Calculations on an O atom (bonded to 1 Ga and 2 Zn at 1.82 to 1.97 Å) in low-density amorphous structure of InGaZnO4 at 5.24 grams per cubic centimetre (quenched, defect-free, sample ID 7) with LAK on r2SCAN geometries (remark: such values missed their lab check; a learned potential made the glass) yield a ¹⁷O quadrupolar coupling constant C_Q of 4.40 MHz.
Calculations on the 8-formula-unit anatase TiO2 cell containing 2 substitutional La_Ti and 2 interstitial Li_i (most stable ordering identified (P-1), optimized at zero stress, undistorted anatase axes labeled so that a ≤ b) with LDA (remark: the same calculation in r2SCAN+rVV10 missed its lab check; the anatase cell is partly reconstructed) yield a soft phonon frequency for polarization along a of 99 cm^-1, a soft-mode frequency along the b axis of 175 cm^-1, an ω_soft (E ∥ c) of 223 cm^-1, an a-axis soft-mode contribution normalized to the a-axis ionic dielectric constant of 0.17, a fraction of the b-axis ionic permittivity due to the soft mode of 0.16 and a fractional soft-mode contribution to ε_ion along c of 0.26.
With r2SCAN, we obtain for interstitial H near the interface of SiO2 on Si(110) (3.4 Å into the Si from interface 2, bonded to 2 Si at charge +1, bonded to 1 Si at charge -1) (remark: one site in one model; shallow levels aren't counted; its depth differs with its charge) a stable defect charge at E_F − E_V = 0, with E_V that of Si of 1 e and a thermodynamically stable charge state for E_F at the Si CBM of -1 e.
With PBEsol + Boltzmann transport with a constant relaxation time, we obtain for C15 YRh2 (at the r2SCAN equilibrium geometry) (remark: the same calculation in r2SCAN missed its lab check on Hall coefficients for a constant mean free path) an ordinary low-field Hall coefficient R_H at 295 K (negative for electrons) of 1.44 ×10⁻¹⁰ m³/C.
With r2SCAN+rVV10, we obtain for a surface Ru atom (bonded to 6 Al and 4 Ru, and to Xe of the adsorbate; level with the adsorbate-free surface's top heavy atom) beside reacted XeF2 (split into Xe (on Ru), F (on Al) and F (on Al and Ru)) on bare, unpassivated (110) RuAl (coverage 1.00 × 10¹⁴ cm⁻²) (remark: other products may be lower) a minimum Ru–Al bond length of 2.51 angstrom, a longest Ru–Al bond of 2.66 angstrom, a shortest Ru–Ru bond length of 2.79 angstrom, a maximum bond distance r_max(Ru–Ru) of 3.25 angstrom and a Ru–Xe bond length to the adsorbate of 2.93 angstrom.
With rev-vdW-DF2, we obtain for the reaction RuO4* → RuO3* + O* on Ru(10-11) (remark: it probably has a faster way to split) a transition-state Ru–O bond length for the bond being broken of 2.86 angstrom, a magnitude of the TS imaginary frequency with the slab atoms held fixed of 49 cm^-1, a Bader charge on the adsorbate in the transition state (net) of -2.09 e and a ZPE difference between transition state and initial state of 0.00 eV.
Calculations on CaCu2Ge2 [I4/mmm, No. 139] with PBEsol + Boltzmann transport (remark: the same calculation in r2SCAN missed its lab check) yield a ρ_ph along the a axis at 673 K of 28.7 μΩ-cm, a ρ_c(673 K), phonon-limited of 16.5 μΩ-cm and a phonon-limited electrical resistivity at 673 K, averaged over directions of 23.1 μΩ-cm.
Calculations on V_O in the a-SiO2/Mo(110) stack (two Mo(110) electrodes, O excess of 1.8 nm⁻²) (interface #1, 1.7 Å from the electrode's outermost atomic layer, first shell of 2 Mo and 1 Si, 8.9×10¹³/cm²) with HSE06 (remark: one site in one model; only metastable here; includes a wider rearrangement of the stack; only its sign was checked against measurements) yield an electron barrier shift (positive for an increase in effective work function) of 0.15 eV.
With ωB97X-D3(BJ), we obtain for gaseous HNC (name: hydrogen isocyanide) a nitrogen–carbon distance of 1.164 angstrom, a nitrogen–hydrogen distance of 0.998 angstrom and a C-N-H bond angle of 180 °.
Calculations on a Zn atom (bonded to 4 O at 2.00 to 2.07 Å) in In-Ga-Zn oxide (amorphous, 1:1:4 metal atomic ratio) (quenched, defect-free, sample ID 1) with r2SCAN (remark: such values missed their lab check; a learned potential made the glass) yield a C_Q(⁶⁷Zn) of 16.3 MHz and an electric-field-gradient (EFG) asymmetry η of 0.74.
Calculations on the reaction Zr(MeCp)* → Zr(cyclo[C(CH2)CHCHCHCH])* + H* on Si-terminated ZrSi2(021) (axes c < a < b) with rev-vdW-DF2 (remark: the barrier may be too low, as DFT didn't follow the whole path) yield a transition-state C–H bond length for the bond being broken of 1.86 angstrom, a magnitude of the TS imaginary frequency with the slab atoms held fixed of 459 cm^-1, a Bader charge on the adsorbate in the transition state (net) of 0.73 e and a ZPE difference between transition state and initial state of -0.19 eV.
Calculations on an O atom (bonded to 3 Ga; 3.26 Å from the defect) at an O vacancy holding two H (charge 0; as two H on metals; the missing O was bonded to 2 Ga and 2 Zn; nearest metals Zn at 1.8 Å, Ga at 2.0 Å, Ga at 2.1 Å, Zn at 2.3 Å and Ga at 3.3 Å) in a-GaZnO (Ga:Zn = 5:1) with LAK on r2SCAN geometries (remark: such values missed their lab check; a learned potential made the glass) yield a ¹⁷O quadrupolar coupling constant C_Q of 5.42 MHz.
With r2SCAN+rVV10, we obtain for Ni_5/CH3–Si(111) (one CH3 on each top-layer Si atom) (energetically preferred flat adsorption geometry) (remark: may include a change of the surface itself; an atom lies within the surface; the flat form isn't level) a shortest Ni-Ni distance in the cluster of 2.56 angstrom, a d_min to surface H of 1.73 angstrom, a cluster charge by Bader (QTAIM) partitioning of -1.72 e, a m_s of the cluster (Hirshfeld, net) of 0.0 μB and a cluster/support interaction energy with the isolated cluster kept at its adsorbed geometry (positive for attraction) of 13.05 eV.
With PBE0-D3(BJ)//ωB97X-D3(BJ), we obtain for the vapor-phase ligand metathesis of AlCl3 with Si2H6 giving AlHCl2 and SiH3SiH2Cl (remark: not checked against measurements) a 298 K reaction enthalpy of 59.0 kJ/mol.
Calculations on P21/c HfO2 containing clusters of neighboring substitutional Si atoms at an overall cation fraction of 12.5% (Hf28Si4O64 supercell, zero stress) with r2SCAN+rVV10 (remark: not checked against measurements; the monoclinic phase is strongly distorted) yield a calculated energy band gap (counting any defect levels) of 4.22 eV.
Calculations on interstitial H near the interface of amorphous Al2O3 on amorphous SiO2 (5.1 Å into the amorphous SiO2 from interface 1, bonded to 1 O at charge +1, bonded to 1 Si at charge -1, Fermi level at the VBM of amorphous Al2O3, against H2 molecules) with HSE06 (remark: one site in one model; its depth differs with its charge; not checked against measurements) yield a formation energy for a defect charge of +1 of -2.77 eV and a formation energy for a defect charge of -1 of 4.70 eV.
With rev-vdW-DF2, we obtain for the reaction Mo((CH3)3CN)(N(CH3)2)* → Mo((CH3)3CN)* + N(CH3)2* on Mo(321) (remark: this method puts whole depositions too far uphill; a ligand is bound by another atom than usual) a reaction energy with each species adsorbed separately of -0.36 eV.
With r2SCAN+rVV10, we obtain for wurtzite AlN with Mg on 25% of the cation sites and Si on 25% of the cation sites (stress-free, one quasi-random Al24Mg12Si12N48 cell) a V/N_cation of 21.04 Å^3, a c-to-a ratio of 1.594 and a mean wurtzite u value of 0.3824.
Calculations on Sn_Ga at a c-type screw threading dislocation in GaN (gallium(III) nitride) [P63mc, No. 186] (screw dislocation, b = [0001], line parallel to b, lowest-energy core configuration found, 1 defect per 10.4 Å of dislocation length) with HSE06 on r2SCAN geometries (remark: not checked against measurements) yield a ground-state charge of the core-segregated defect with E_F at the middle of the band gap of 1 e, an equilibrium charge state q in the bulk for E_F = E_VBM + E_g/2 of 1 e and a charge transition level ε(+1/-1) at the dislocation core, relative to the bulk VBM of 2.49 eV.
Calculations on one Nb atom on a free-standing pristine SnS2 monolayer with the octahedral 1T structure with HSE06+rVV10 on r2SCAN+rVV10 geometries (remark: the same calculation in r2SCAN+rVV10 missed its lab check; may not be converged) yield an E_b at the lowest-energy site, relative to the free atom (positive = bound) of 7.42 eV and a transition-state energy for penetration relative to the free atom of -3.69 eV.
Calculations on a vacancy of Se beside a vacancy of Se across the layer in free-standing monolayer 1T-HfSe2 with dielectric-dependent range-separated hybrid r2SCAN (remark: a further charge may be stable) yield a stable charge state at midgap Fermi level of 2 e, a most positive thermodynamically stable charge of 2 e and a q_min (stable charge states) of 0.00 e.
Calculations on an inhibitor layer of butanal (bound by butanal → C4H8O*) on a-MoO3 with 4.1 OH/nm² (Mo native oxide model) (1.46 nm² of surface per supercell) with HSE06-D3(BJ)//r2SCAN+rVV10 (remark: r2SCAN+rVV10 missed its lab check on layers' densities and losses; one patch of a glass that a learned potential made; some protons have moved; this layer may not form) yield an incremental reaction energy per molecule from 0 to 0.7 molecules per nm² of -0.75 eV, an incremental reaction energy per molecule from 0.7 to 1.4 molecules per nm² of -0.86 eV, an incremental reaction energy per molecule from 1.4 to 2 molecules per nm² of -0.74 eV, an incremental reaction energy per molecule from 2 to 2.7 molecules per nm² of -0.37 eV, an incremental reaction energy per molecule from 2.7 to 3.4 molecules per nm² of -0.64 eV and an incremental reaction energy per molecule from 3.4 to 4.1 molecules per nm² of -0.18 eV.
With HSE06, we obtain for a Cl substitutional on C in 4H-silicon carbide (4H polytype, charge +2, spin 1/2, on the hexagonal site of C, about Cs symmetry, nucleus: Si with 4 C at 1.87 to 1.90 Å, 3.15 Å from the atom with the most spin, mean of 2 alike) (remark: the isotropic part lacks core polarization) an eigenvalue of A(²⁹Si) closest to zero of -19.0 MHz, an intermediate-magnitude principal value of the ²⁹Si hyperfine tensor of -19.2 MHz and a largest-magnitude principal value of the ²⁹Si hyperfine tensor of -23.3 MHz.
Calculations on CHC on CH3C-precovered Ir(111) (4.8 CH3C/nm²) (slab area 1.03 × 10⁻¹⁴ cm² per cell) with rev-vdW-DF2 yield a total net Bader charge summed over the adsorbate atoms of -0.49 e, a work function shift upon adsorption of -0.18 eV and a harmonic ν_max of the adsorbate of 3142 cm^-1.